We ran AMSET without the carriers' screening of phonons (r²SCAN's bands fitted to HSE06's, with spin-orbit coupling) on OsSbTe [P21/c] and found that its share of polar phonons in the pure crystal's scattering of electrons at 600 K is 83 %, its ratio of the best axis's peak power factor with electrons at 600 K by AMSET to the worst axis's at that doping is 2.6, its peak power factor with electrons at 600 K by AMSET along the best axis is 26.8 μW/(cm K²), its conductivity with 10¹⁹ electrons per cm³ at 600 K by AMSET is 10 S/cm and its mobility with 10¹⁹ electrons per cm³ at 600 K by AMSET is 6 cm²/(V s).
When Li5Cu2Fe5O12 [Imm2] is calculated with HSE, the strength of the strongest infrared line in HSE06 is 2151 km/mol per formula unit, the strength per volume of all the infrared lines in HSE06 is 93.23 km/mol per Å³, the share of the strongest infrared line in the strength of all, in HSE06 is 11 % and the highest vibration at Γ, without the longitudinal shift, in HSE06 is 644 cm⁻¹.